DFT results

According to LAK on r2SCAN geometries, an O atom (neighbours Ga at 1.88 Å (which has 3 O), Zn at 2.00 Å (4 O), Zn at 2.07 Å (4 O), In at 2.29 Å (6 O); 2.72 Å from the defect) at an O vacancy (charge +1; the missing O was bonded to 1 In, 1 Ga and 2 Zn; nearest metals Ga at 1.9 Å, Zn at 2.3 Å, In at 2.4 Å, Zn at 2.4 Å and In at 3.6 Å) in am-InGaZnO$_{4}$ (remark: a learned potential made the glass; it may ionize in a larger cell; this form is never the stable one in HSE06) has a s-orbital spin population in the atom's PAW sphere of 0.010 electrons and a p-orbital spin population in the atom's PAW sphere of 0.062 electrons.

At the transition-state theory on HSE06-D3(BJ)//r2SCAN+rVV10 level, tricarbonyl(trimethylenemethane)ruthenium adsorbed on a full inhibitor layer of (dimethylamino)trimethylsilane (bound by SiMe3(NMe2) + H* → SiC3H9* + C2H7N; 3.0 per nm²), less one molecule per cell, on hydroxylated monoclinic ZrO2(-111), with 4.5 bridging OH per nm² (1.33 nm² cell, gas at 10 Pa) (remark: not checked against measurements; with estimated vibrations) shows a base-10 logarithm of the equilibrium fractional coverage of the intact adsorbate at 250 °C, without reactions of -5.1.